Computed values

PbB2O3F2 in P31m by r²SCAN+rVV10 => bulk elastic modulus 85 GPa